## diamond cubic Si [Fd-3m], Pt on Si's site next to interstitial O, charge +1, spin 1/2, about Cs symmetry
DD-PBE0 on HSE06 geometries results
remark: probably depends on the cell's size
N↑ − N↓ summed over all O atoms: 0.01 electrons
N↑ − N↓ summed over all Pt atoms: 0.14 electrons
N↑ − N↓ summed over all Si atoms: 0.85 electrons

## Al single atom on freestanding graphene with a one-hexagon pore whose 6 edge atoms are singly passivated by H
RPBE on r2SCAN+rVV10 geometries results
remark: the same calculation in r2SCAN+rVV10 missed its lab check
E_ads at the most favorable site, referenced to the isolated atom, positive for binding: 0.89 eV
transition-state energy relative to the isolated atom, for passage through the sheet: 0.76 eV
lowest-energy-site energy with respect to an adatom on the pristine monolayer: -0.24 eV
relative energy of the pass-through transition state (zero: adatom on pristine sheet): 1.41 eV

## a free-standing (001) film of 6 cation layers cut from non-polar orthorhombic (Pbcn) Hf0.5Zr0.5O2, indexed on a 5.0 × 5.7 × 5.2 Å cell, Hf and Zr in alternate planes, with 1 H2O taken up on each face per 28 Å² cell
r2SCAN on r2SCAN+rVV10 geometries results
remark: not checked against measurements
relative energy ΔE taking the bulk m-phase (P21/c) and isolated H2O at 0 K as zero: 311.8 meV per cation
energy of the parent bulk crystal relative to the bulk monoclinic (P21/c) phase: 107.5 meV per cation

## single Cu adatom on a pseudomorphic Rh monolayer on Cu(111)
transition-state theory on PBEsol results
remark: not checked against measurements; the added element's arrangement is assumed; only a scale, as the barrier is under 3 kT
adatom hop rate per path along the easy diffusion direction at 25 °C: 1.1e+11 s⁻¹
adatom hop rate per path along the easy diffusion direction at 100 °C: 1.9e+11 s⁻¹
adatom hop rate per path along the easy diffusion direction at 250 °C: 3.8e+11 s⁻¹
adatom hop rate per path along the easy diffusion direction at 400 °C: 5.5e+11 s⁻¹

## CH2CHCHCH2* + O* → CH2CHCHCH* + OH* on Ru(0001)
rev-vdW-DF2 results
remark: this method missed its lab check
E_a relative to separately adsorbed reactants: 1.46 eV

## a-HfO2 slab with 6.7 surface OH per nm², tetrakis(ethylmethylamido)hafnium adsorbed on a full inhibitor layer of butylphosphonic acid (bound by BuPO3H2 + OH* → PC4H10O3* + H2O; 3.3 per nm²), less one molecule per cell,, 1.19 nm² cell, gas at 10 Pa
transition-state theory on HSE06-D3(BJ)//r2SCAN+rVV10 results
remark: not checked against measurements; one patch of a glass that a learned potential made; with estimated vibrations
base-10 logarithm of the equilibrium fractional coverage of the intact adsorbate at 250 °C, without reactions: -2.7

## reaction MoH2Cp2(g) + 2 CH3CH(CH3)OH(g) → Mo(s) + 2 cyclo[CH2CH2CH2CHCH](g) + 2 CH3C(CH3)O(g)
r2SCAN+rVV10//rev-vdW-DF2 results
remark: this method missed its lab check, putting depositions too far uphill
electronic reaction energy ΔE_r: -0.61 eV
reaction Gibbs energy at 200 °C with all gaseous species at partial pressures of 1 bar: -1.56 eV
reaction Gibbs energy at 300 °C with all gaseous species at partial pressures of 1 bar: -1.77 eV
reaction Gibbs energy at 400 °C with all gaseous species at partial pressures of 1 bar: -1.98 eV

## amorphous SiO2 with 4.1 OH per nm², reaction [C6H5N]H* + MoO2Cl2 → [C6H5N]MoO2Cl* + HCl at a full inhibitor layer of aniline (bound by aniline + OH* → C6H6N* + H2O; 3.4 per nm²), 1.45 nm² cell
r2SCAN+rVV10 results
remark: not checked against measurements; one patch of a glass that a learned potential made; the slab has a lower form
TS energy relative to separated reactants: 1.08 eV
activation barrier relative to the adsorbed state: 1.68 eV
energy change of reaction from isolated reactants to adsorbed products: 0.72 eV
ΔE_rxn (separated reactants → separated products): 0.64 eV

## MgCl⁺ + OH + 2e⁻ channel in electron ionization of gas-phase MgCl(OH)
B2GP-PLYP-D3(BJ)//ωB97X-D3(BJ) results
remark: not checked against measurements
reaction threshold energy from thermochemistry at 0 K: 12.34 eV

## P on Se's site in free-standing monolayer 2H-WSe2
HSE results
remark: a lower bound, as the guest's own compounds aren't counted; not checked against measurements
neutral formation energy, W-rich, with P from black P: 0.60 eV
neutral formation energy, Se-rich, with P from black P: 1.58 eV

## gas-phase AlBr3(C2H4) fragmenting into AlBr2(C2H4) and atomic bromine
PBE0-D3(BJ)//ωB97X-D3(BJ) results
remark: not checked against measurements
dissociation energy at 0 K: 3.54 eV

## F2 adsorbate on the clean (0001) surface of titanium, coverage 0.84 per nm², reacted: split into 2 × F (on Ti), 1 F-F bond opened
r2SCAN+rVV10 results
remark: the slab's magnetism is unchecked; the slab's magnetism is probably much exaggerated
nonlocal vdW term of the adsorption energy: -0.15 eV

## CsCl-type IrAl(110) with one adsorbed Ta atom per cell, 101 Å² surface cell
r²SCAN results
mean length of the Al–Ta bonds joining the added atoms to the substrate: 2.81 angstrom
mean length of the Ir–Ta bonds joining the added atoms to the substrate: 2.38 angstrom

## amorphous InGaZnO4 surface with OH at an areal density of 6.9 nm⁻², F atom (bonded to Mo; accepting an H bond from O; one of 4 alike) of intact adsorbed MoF6, coverage 0.86 per nm²
HSE06 ΔSCF on r2SCAN+rVV10 geometries results
remark: not checked against measurements; one small patch, and a learned potential made the glass; the surface is metastable, as it has a lower form; at best metastable, as a reacted form is lower; a bond of the surface opens
F 1s core-level shift with respect to Mo-bound F in gaseous MoF6: -3.59 eV

## hydroxylated monoclinic ZrO2(-111), with 4.5 bridging OH per nm², reaction [C2H5O]* + Ru(EtCp)2 → EtCp* + [C2H5O]Ru(EtCp) (Ru(EtCp)2 = bis(ethylcyclopentadienyl)ruthenium) at a full inhibitor layer of ethanol (bound by EtOH + OH* → C2H5O* + H2O; 4.5 per nm²), less one molecule per cell,, 1.33 nm² cell, gas at 10 Pa
transition-state theory on optB88-vdW//r2SCAN+rVV10 results
remark: not checked against measurements; a higher saddle may lie on the way; from a constrained structure, not a true saddle; the constraint may raise the top; with estimated vibrations
log10 of the rate constant from the adsorbed state in s⁻¹ at 250 °C: -23.5

## bare TiN(100), MoO2Cl2 adsorbed on a full inhibitor layer of ethanethiol (bound by EtSH → C2H5S* + ½ H2; 5.0 per nm²), 1.78 nm² cell, gas at 10 Pa
transition-state theory on r2SCAN+rVV10 results
remark: not checked against measurements; with estimated vibrations
base-10 logarithm of the equilibrium fractional coverage of the intact adsorbate at 400 °C, without reactions: -11.2

## O2_ad → 2 O_ad on Rh(111) with a preadsorbed O layer of 6.0 atoms nm⁻², 1.01 nm² cell
harmonic transition-state theory on optB88-vdW//rev-vdW-DF2 results
remark: the same calculation in rev-vdW-DF2 missed its lab check on clean surfaces' barriers; any barrier to entering the layer is left out
log10 of the reactive sticking coefficient at 300 °C, neglecting site blocking by the layer: 0.0

## O vacancy in a stack of orthorhombic Hf0.5Zr0.5O2 between W(001) electrodes with 6.0 more O per nm², 7.1 Å from the electrode's outer plane at interface 1, in the orthorhombic Hf0.5Zr0.5O2, at a site bonded to 1 Hf + 2 Zr, 7.5×10¹³ per cm²
HSE results
remark: one site in one model; only metastable here; not checked against measurements
formation energy at the Fermi energy of the electrode, using the O2 molecule as the chemical potential reference: 6.03 eV
scavenging energy for moving this site's O to an interstitial site inside the electrode (negative = favourable): 6.32 eV
ΔE for O transfer from this site to the nearest interface (negative = exothermic): 2.16 eV

## Ti-Al compound TiAl3 [I4/mmm], hydrogen trapped by the aluminum vacancy, the lowest of the inequivalent Al sites, H next to 2 Ti and 2 Al
RPBE on rescaled r2SCAN geometries results
remark: not checked against measurements
binding energy E_b between the vacancy and the H interstitial (zero-point vibrations omitted, positive if binding is favourable): 0.47 eV
H–vacancy binding energy (relative to interstitial H, positive for attraction, with r2SCAN ZPE correction): 0.50 eV

## gas-phase dissociative electron attachment e⁻ + SiEt(NMe2) → Si(NMe2) + C2H5⁻
ωB97M-V//ωB97X-D3(BJ) results
remark: not checked against measurements
reaction threshold energy from thermochemistry at 0 K: 3.18 eV

## gas-phase reaction [Au(iPr-fmd)]2 → 2 Au(iPr-fmd), iPr-fmd: N,N'-diisopropylformamidinato
a collision-limit estimate on ωB97M-V//PBE0-D3(BJ) results
remark: not checked against measurements
log₁₀ of the upper-bound high-pressure-limit rate coefficient in s⁻¹ at 200 °C: -34.0
log₁₀ of the upper-bound high-pressure-limit rate coefficient in s⁻¹ at 300 °C: -24.2
log₁₀ of the upper-bound high-pressure-limit rate coefficient in s⁻¹ at 400 °C: -17.2

## surface-bound MoOI2 on silicon-terminated Mo5Si3(110)
rev-vdW-DF2 results
remark: this method missed its lab check on binding energies
G_ads (harmonic), 10 Pa, 200 °C: -3.25 eV
G_ads (harmonic), 10 Pa, 300 °C: -2.93 eV
G_ads (harmonic), 10 Pa, 400 °C: -2.61 eV

## amorphous Si3N4 with 4.3 NH2 and 4.3 NH per nm², tetrakis(tert-butoxo)hafnium adsorbed on a full inhibitor layer of acetylacetone (enol) (bound by Hacac + NH2* → C5H7O2* + NH3; 3.4 per nm²), 1.16 nm² cell
r2SCAN+rVV10 results
remark: crowded by its periodic images; one patch of a glass that a learned potential made; the slab has a lower form
shortest distance from the molecule's Hf to an inhibitor's H: 3.33 angstrom
precursor Hf height above the top non-hydrogen atom of the undisturbed layer: 3.1 angstrom
Q_Bader(adsorbate): 0.01 e

## gas-phase dissociative ionization e⁻ + InMe2(NC4H8) → InMe2 + NC4H8⁺ (rearranged) + 2 e⁻, ligand: pyrrolidino
r2SCAN-D4//ωB97X-D3(BJ) results
remark: not checked against measurements
reaction threshold energy from thermochemistry at 0 K: 7.76 eV